Calculated properties

According to HSE06 on r2SCAN geometries, an In atom (bonded to 4 O; to 5 O without the defect; 3.68 Å from the defect) at an O vacancy (charge +2; the missing O was bonded to 1 In and 2 Ga; nearest metals In at 2.4 Å, Ga at 2.9 Å, In at 3.3 Å, Ga at 3.4 Å and Ga at 3.5 Å) in amorphous In-Ga-O with In:Ga = 1:1 (remark: such values missed their lab check, which had only other elements; a learned potential made the glass; includes a lasting rearrangement of the glass; the sign means little, as η is near 1) has a quadrupole coupling C_Q of ¹¹⁵In of 275 MHz. At the optB86b-vdW level, bilayer CdI2 stacked AbC AcB with one layer rotated in plane by 180° (stacking notation starts at the bottom, capitals mark anions) (remark: not checked against measurements) shows an electrostatic potential step (vacuum above minus below) of 7.2 mV, an interlayer shear mode of rigid layers of 11.9 cm-1, an interlayer breathing mode of rigid layers of 22.5 cm-1 and a mean electrostatic potential at the upper layer's atoms minus the lower's of 8.4 mV. According to ωB97X-D3(BJ), gaseous NbF4(OtBu)⁻ (doublet, anion of: (tert-butoxo)tetrafluoroniobium) has a shortest Nb-F distance (center to ligand) of 1.908 Å, a longest Nb-F distance (center to ligand) of 2.008 Å, a Nb-O distance of 1.940 Å, a smallest F-Nb-F angle of 89 degrees, a largest F-Nb-F angle of 176 degrees and a smallest F-Nb-O angle of 91 degrees. According to r2SCAN with half a core hole, an O atom (neighbours Ga at 1.86 Å (which has 4 O), Zn at 2.02 Å (4 O), In at 2.24 Å (5 O), In at 2.43 Å (6 O); 2.14 Å from the defect) at an O vacancy (charge +2; the missing O was bonded to 2 In and 1 Ga; nearest metals In at 2.0 Å, Ga at 2.1 Å, In at 2.7 Å, Zn at 3.1 Å and Ga at 3.1 Å) in a-In–Ga–Zn–O with cation ratio In:Ga:Zn = 4:1:1 (1 eV broadening, energies calibrated against the measured ZnO peak) (remark: such values missed their lab check; a learned potential made the glass) has an onset of the O K-edge absorption (where the cross-section reaches 0.25 Mb) of 531.62 eV, a centroid of the O K-edge absorption (over 528 to 548 eV) of 538.62 eV, a peak energy of the O K-edge absorption (1st of 4 peaks) of 534.0 eV, a peak energy of the O K-edge absorption (2nd of 4 peaks) of 535.6 eV, a peak energy of the O K-edge absorption (3rd of 4 peaks) of 538.0 eV and a peak energy of the O K-edge absorption (4th of 4 peaks) of 546.4 eV. According to DFT (r2SCAN), a Ga atom (bonded to 4 O; 2.89 Å from the defect) at interstitial H (charge -1; as H on metal; nearest metals Ga at 1.6 Å, In at 1.9 Å, Ga at 2.9 Å, In at 3.3 Å and Ga at 3.4 Å) in a-In–Ga–Zn–O with cation ratio In:Ga:Zn = 2:3:1 (remark: not checked against measurements; a learned potential made the glass; usually not the lowest form at this charge; includes a lasting rearrangement of the glass; without the cell's charged background, about 0.2 eV higher per unit of positive charge; with the core hole its sign may differ) has an initial-state Ga 1s binding-energy shift (relative to its element's mean in the defect-free film) of 0.39 eV and an initial-state Ga 1s binding-energy shift (relative to the same atom without the defect) of 0.22 eV. At the RPBE//r2SCAN+rVV10 level, the reaction GaCl(g) + NH2* → NH(GaHCl)* (insertion in a surface bond) at a surface Al atom on otherwise H-covered AlN(0001) (H on three top atoms in four, a neighbouring Al bears H, 1.00 nm² cell) (remark: not checked against measurements; other bonds change too; the surface rearranged as it relaxed) shows a reaction energy (from the separated reactants to the product) of -0.65 eV. At the rev-vdW-DF2 level, solid La(thd)3(bipy) (hypothetical P-1 molecular crystal with 2 formula units in the primitive cell, packing taken from the Dy analog) shows a density of 1.299 g/cm³ and a lowest optical phonon wavenumber at Γ of 27 cm-1. At the HISS level, an O vacancy holding one H in amorphous In-Al-Zn oxide (In:Al:Zn = 3:1:2) (mean over sites, Fermi level at the conduction band minimum, against ½O2 and ½H2) (remark: a learned potential made the glass; not checked against measurements) shows a formation energy (charge +1) of 3.80 eV. According to PBEsol ΔSCF on r2SCAN geometries, the hydrogen interstitial next to an oxygen-site vacancy (H_i–V_O) in zircon-type ZrSiO4 (charge -1, atom: Si with 3 O at 1.68 to 1.70 Å, 1.4 Å from the defect) (remark: such values missed their lab check; the frozen core may make Si's shifts 10 to 20% too large) has a core-level Si 2p binding-energy shift (relative to the perfect crystal) of -1.54 eV. According to PBEsol on HSE06 geometries, a silicon dopant on a germanium site next to a fluorine dopant on an oxygen site (Si_Ge–F_O) in quartz-type GeO2 (charge 0, spin 1/2, about C1 symmetry, nucleus: F with 1 Si at 1.60 Å, part of the defect, 2.54 Å from the atom with the most spin) (remark: this charge is never the stable one) has a net spin on the atom (in its Voronoi cell) of 0.087 electrons. At the r2SCAN+rVV10//rev-vdW-DF2 level, NH3 adsorbed on Ir(211) precovered with 1.6 (MeCp) per nm² (1.82 nm² cell) (remark: the same calculation in rev-vdW-DF2 missed its lab check on clean surfaces) shows an adsorption energy (negative if bound) of -1.34 eV. At the HISS level, an O vacancy with added H near the SiO2/Si(001) interface (0.3 Å on the silicon side of interface no. 1) (remark: one site in one model; not checked against measurements) shows a passivation reaction energy (negative if exothermic) exchanging atoms with H2 molecules (Fermi level at mid-gap of Si) of 0.86 eV. According to B3LYP-D4/C-PCM with no outer waters, aqueous [MoO2(C6H4O2)(C6H5O2)(H2O)]⁻ (distorted octahedral, singlet, ligand bound by 3 phenolic O, protonated at phenolic O; ligand, in any protonation state: catecholate) has a highest harmonic wavenumber of 3834 cm-1. According to ωB97M-V//r2SCAN+rVV10 with a CCSD(T) cluster correction, the etch step (*O)SiF3 + HF(g) + NH3(g) → *OH + NH3(g) + SiF4(g) (HF breaking the last Si-O back bond, with NH3 as the proton's relay; once the site has reacted with 2 HF) on amorphous SiO2 with 4.1 OH per nm² (at a site where one Si atom starts bonded to F at 1.57, F at 1.57, F at 1.57, O at 1.59 Å, 1.45 nm² cell) (remark: not checked against measurements; a proton is already shared or passed in the adsorbed state; a structure isn't fully relaxed; one patch of a glass that a learned potential made; one site of one small amorphous model; the surface is metastable, as it has a lower form) has a co-adsorption energy of both molecules before reaction (negative if bound) of -1.49 eV. According to r2SCAN on HSE06 geometries, Sr on La's site next to interstitial H in hexagonal La2O3 (P-3m1) (charge -1, spin 1/2, about Cs symmetry, nucleus: O with 4 La at 2.34 to 2.45 Å and 1 H at 2.50 Å, 2.5 Å from the atom with the most spin, mean of 3 alike) (remark: this charge is never the stable one; in a test radical the isotropic part was over 25% off the all-electron value) has an isotropic ¹⁷O hyperfine coupling a of -12.5 MHz and an axial ¹⁷O hyperfine coupling b (A∥ = a + 2b) of -9.07 MHz. According to BEEF-vdW on rescaled rev-vdW-DF2 geometries, S in place of one Ni atom 3.3 Å below the Ni/Si-terminated NiSi(010) surface (axes b < a < c) (remark: the same calculation in rev-vdW-DF2 missed its lab check on pure metals) has a substitution energy (S taken from gaseous H2S minus H2, Ni returned to ferromagnetic solid Ni) of 3.13 eV and a segregation energy (from the like site 5.0 Å deep, negative if this site is favored) of -0.21 eV. According to rev-vdW-DF2, the reaction Al(CH3)Br* → Al(CH3)* + Br* on Al-terminated D023-ZrAl3(110) has a Al-Br distance in the transition state (breaking bond) of 3.05 Å, a magnitude of the transition state's imaginary frequency (rigid slab) of 45 cm-1, a net Bader charge on the adsorbate in the transition state of -0.71 e and a zero-point correction to the forward barrier of -0.01 eV. According to DFT (r2SCAN), the Cu-Cl complex (substitutional Cu and off-center substitutional Cl on two Ru sites) in hexagonal Ru (P63/mmc, hexagonal) (separated by 3.68 Å, their lattice sites by 4.27 Å, 3 host atoms adjacent to both, 3 Ru around Cl, 96-site supercell) has a shortest Cl-Ru distance of 2.28 Å and a displacement of Cl off the lattice site of 0.58 Å. At the DD-r2SCAN level, F on O's site next to a vacancy of Ga in β-Ga2O3 (C2/m) (on the Ga site with 4 O neighbours at a mean 1.84 Å and the O site with 3 Ga neighbours at a mean 1.91 Å, net spin 3 μB at charge +1 and 2 μB at charge 0, in a metastable form at charge +1) (remark: such values missed their lab check) shows an emission width at 0 K (electron capture at charge +1) of 0.60 eV. At the ωB97M-V/C-PCM//B3LYP-D4 level, F⁻-induced cleavage of the Si-C bond of Si(OH)3-CH2F in water (cluster model of an as-deposited or plasma-treated low-k film) (3 extra explicit H2O, [etchant] = 1 M, associative pathway) (remark: this method missed its lab check; the change with temperature is unreliable) shows a log10 of the Eyring rate per bond in s⁻¹ (80 °C, 1 mol/L of etchant) of -6.4. According to transition-state theory with Eckart tunneling on ωB97M-V//ωB97X-D3(BJ), the gas-phase ligand exchange TiCpCl3 + AlCl3 → TiCl4 + AlCpCl2 (remark: not checked against measurements) has a log10 of the rate constant in cm³ molecule⁻¹ s⁻¹ (100 °C, high-pressure limit) of -29.4, a log10 of the rate constant in cm³ molecule⁻¹ s⁻¹ (200 °C, high-pressure limit) of -26.6, a log10 of the rate constant in cm³ molecule⁻¹ s⁻¹ (300 °C, high-pressure limit) of -24.7 and a log10 of the rate constant in cm³ molecule⁻¹ s⁻¹ (400 °C, high-pressure limit) of -23.4. According to DFT (r2SCAN), B trapped at a vacancy of V in VSi2 (P6222) (remark: not checked against measurements) has a log10 of the vacancies per host atom needed to trap half of the B (100 °C) of -7.2, a log10 of the vacancies per host atom needed to trap half of the B (400 °C) of -4.5 and a log10 of the vacancies per host atom needed to trap half of the B (800 °C) of -3.2. According to DD-r2SCAN, O on N's site next to Sn on Ga's site in wurtzite GaN (P63mc) (in its lowest form at each charge) (remark: not checked against measurements) has a lowest principal value of the elastic dipole (positive if it expands the crystal) (charge 0) of 9.7 eV, a middle principal value of the elastic dipole (positive if it expands the crystal) (charge 0) of 9.9 eV and a highest principal value of the elastic dipole (positive if it expands the crystal) (charge 0) of 18.4 eV. According to harmonic transition-state theory on r2SCAN+rVV10//rev-vdW-DF2, the reaction NiCp(NO)* → Ni(cyclo[CCHCHCHCH])(NO)* + H* on Si-terminated NiSi2(111) precovered with 5.2 CH3 per nm² (1.15 nm² cell) (remark: the same calculation in rev-vdW-DF2 missed its lab check on clean surfaces' barriers; may be too fast, as any rise to the separated fragments isn't counted) has a log10 of the forward rate constant in s⁻¹ (200 °C) of -1.3, a log10 of the forward rate constant in s⁻¹ (300 °C) of 1.5, a log10 of the forward rate constant in s⁻¹ (400 °C) of 3.5 and a log10 of the reaction probability per collision from the gas (300 °C, if the layer doesn't block it) of -4.9. At the r2SCAN ΔSCF level, a scandium dopant on a magnesium site next to a gallium dopant on a magnesium site (Sc_Mg–Ga_Mg) in rock-salt MgO (charge 0, atom: O with 4 Mg at 1.90 to 2.15 Å, 1 Sc at 2.11 Å and 1 Ga at 2.47 Å, 2.1 Å from the defect) (remark: such values missed their lab check) shows a core-level O 1s binding-energy shift (relative to the perfect crystal) of -0.96 eV, an initial-state part of the O 1s shift (relative to the perfect crystal) of -0.49 eV and a final-state (screening) part of the O 1s shift (relative to the perfect crystal) of -0.47 eV. According to r2SCAN on PBEsol geometries, a-Ru45Ta30N25 (rapidly cooled from the liquid state) (remark: a learned potential made the glass) has a rough share of the projected density of states at the Fermi level (on Ru) of 73 %, a rough share of the projected density of states at the Fermi level (on Ta) of 23 % and a rough share of the projected density of states at the Fermi level (on N) of 4 %. According to DFT (r2SCAN), a pair of substitutional Mn and Ti atoms on the Cu sublattice of cubic Cu (Fm-3m, cubic) (cell with 108 lattice sites, actual separation 4.40 Å, nominal site separation 4.37 Å, 2 mutual host neighbours) (remark: this method missed its lab check on indium's pairs in Cu and Ag) has a binding energy (positive if they attract) of 0.025 eV. According to ωB97X-D3(BJ), the gas-phase abstraction TaH3Cp2 + Br → TaH2Cp2 + HBr has a reaction entropy at 298 K and 1 bar of 31.3 J/(mol K) and a zero-point contribution to the reaction enthalpy of -9.8 kJ/mol. At the r2SCAN+rVV10 level, Hf(NMe2)4 adsorbed on Ge(111), with one H on each top Ge atom (coverage 0.80 × 10¹⁴ cm⁻², molecular state) shows a shortest nonbonded distance from adsorbate N to surface H of 2.65 Å, a largest change in Hf-N bond length on adsorption of 0.010 Å and a largest change in C-H bond length on adsorption of 0.010 Å. At the DFT (r2SCAN) level, a Zn atom (bonded to 4 O; 3.66 Å from the defect) at interstitial H (charge +1; as a hydroxyl; nearest metals In at 2.6 Å, Ga at 2.7 Å, In at 2.7 Å, In at 3.3 Å and In at 3.4 Å) in a-In–Ga–Zn–O with cation ratio In:Ga:Zn = 10:1:1 (remark: not checked against measurements; a learned potential made the glass; includes a lasting rearrangement of the glass; without the cell's charged background, about 0.2 eV higher per unit of positive charge; with the core hole its sign may differ) shows an initial-state Zn 1s binding-energy shift (relative to its element's mean in the defect-free film) of -0.18 eV and an initial-state Zn 1s binding-energy shift (relative to the same atom without the defect) of -0.12 eV. At the DD-PBE0 on HSE06 geometries level, an oxygen-site vacancy next to a strontium dopant on a hafnium site (V_O–Sr_Hf) in monoclinic HfO2 (P21/c, monoclinic) (charge +1, spin 1/2, on the O site with 3 Hf at a mean 2.08 Å, about C1 symmetry, nucleus: Hf with 7 O at 2.02 to 2.26 Å, 4.19 Å from the atom with the most spin) (remark: this charge is never the stable one; the isotropic part lacks core polarization) shows an isotropic ¹⁷⁷Hf hyperfine coupling a of 1.98 MHz and an axial ¹⁷⁷Hf hyperfine coupling b (A∥ = a + 2b) of 1.17 MHz. At the r2SCAN+rVV10 level, BaTiO3 perovskite with combined Bi_Ba and K_Ba substitution (1 and 1 per 8 f.u.) (most stable configuration found, fully relaxed, monoclinic Cm, pseudocubic a ≤ b ≤ c) (remark: not checked against measurements; functionals give different space groups; includes local shifts around the defects) shows a mean polar displacement of Ti along a of 0.007 Å, a mean polar displacement of Ti along b of 0.007 Å and a mean polar displacement of Ti along c of 0.225 Å.